First-principles data

1. Fe₃PbSn₂ (P6/mmm, No. 191): HSE12s (remark: not the ground state; doubtful) lowest zone-center optical phonon frequency (negative if imaginary) 42.79 cm-1
2. MgCdZn₂Se₄ (P4̄2m, No. 111): r²SCAN lowest zone-center optical phonon frequency (negative if imaginary) 55.43 cm-1, average lattice thermal conductivity at 300 K 7.688 W/mK, in-plane (⊥ c) lattice thermal conductivity at 300 K 7.696 W/mK, c-axis lattice thermal conductivity at 300 K 7.672 W/mK, average lattice thermal conductivity of the isotopically pure crystal at 300 K 7.981 W/mK